| Crystal | Symmetry | System | Functional | Remark | Result |
|---|---|---|---|---|---|
| MgCd2O3 | Cmc21 | (100) surface, 15.8 Å film | HSE06 | - | theoretical E<sub>g</sub> 2.35 eV |
| Y<sub>4</sub>PtIn<sub>3</sub>(110) surface | P4/mmm | 7.5 Å film | r2SCAN | - | average nearest-neighbour interatomic distance 3.128 Å; separation of the film's two opposite outermost atomic planes 5.073 Å; minimum interatomic distance 2.790 Å |
| δ-Al3Ni2 | P-3m1 | - | mBEEF | - | mean density of states in a window of roughly ±0.4 eV centred on E<sub>F</sub> 0.278 states/eV per atom |
| AuAl | Pnma | gallium dopant on a gold site, 12.5% Ga | r2SCAN | doubtful: the cells may differ in a second way, such as a distortion that only some of them made, so their differences needn't come from the stated change | lattice parameter along the a axis 6.464 Å; b lattice parameter 3.408 Å; lattice parameter c 6.262 Å; mean distance between the dopant and its 10 nearest neighbours 2.841 Å; volume change per atom -0.159 % |
| Ba<sub>4</sub>SSe<sub>3</sub>(11-20) surface | R-3m | 4.6 Å film | HSE06 | - | average nearest-neighbour interatomic distance 3.019 Å; separation of the film's two opposite outermost atomic planes 2.146 Å; minimum interatomic distance 2.932 Å |
| HfPtPdCu(100) surface | I-4m2 | 7.9 Å film | HSE06 | - | theoretical E<sub>g</sub> 0.00 eV |
| Ca<sub>2</sub>SnSiO<sub>6</sub> | C2/m | - | PBEsol | - | average electronic part of the relative permittivity 4.128; zero-frequency electronic refractive index (directional average) 2.032 |
| La2ScIr4Ga3 | C222 | - | r2SCAN | - | mean density of states in a window of roughly ±0.4 eV centred on E<sub>F</sub> 0.526 states/eV per atom |